monoclinic Al2 As4 Ba2 Mg1 [C2/m, No. 12], neutral Al vacancy defect, supercell size: 36 atoms, reference: pure elements | DFT (r2SCAN) | energy of formation: 2.2 eV
TiCuAl [I4mm], neutral Ti vacancy, 27-atom cell, from the pure elements | PET-OMAD-S (machine-learned potential) | energy of formation: 2.3 eV
trigonal C1 Cr1 N3 W3 [P3m1, No. 156], neutral H in an interstitial position, supercell size: 32 atoms, reference: pure elements | DFT (r2SCAN) | energy of formation: 1.1 eV
WMo3S4Te4 [Pmm2], neutral Te vacancy (next to 2 Mo and 1 W), 24-atom cell, from the pure elements | hybrid DFT (HSE06) (remark: doubtful: it includes the strain energy of another functional's geometry) | energy of formation: 2.8 eV
monoclinic Mg2 O4 Zr1 [C2/m, No. 12], neutral Zr vacancy defect, supercell size: 42 atoms, reference: pure elements | optB88-vdW (remark: doubtful: it includes the strain energy of another functional's geometry) | energy of formation: 16.8 eV
triclinic Ga2 Ra1 Se6 Si1 [P1, No. 1], neutral interstitial Se, supercell size: 30 atoms, reference: pure elements | rev-vdW-DF2 (remark: doubtful: it includes the strain energy of another functional's geometry) | energy of formation: 1.5 eV
Ca3TlN [Pm-3m], neutral Ca interstitial, 40-atom cell, from the pure elements | hybrid DFT (HSE06) (remark: doubtful: it includes the strain energy of another functional's geometry) | energy of formation: 2.4 eV
CdZnSSe [Pmm2], neutral Zn vacancy (site 3 of 3), 24-atom cell, from the pure elements | SevenNet-l3i5+D3(BJ) (machine-learned potential) | energy of formation: 3.3 eV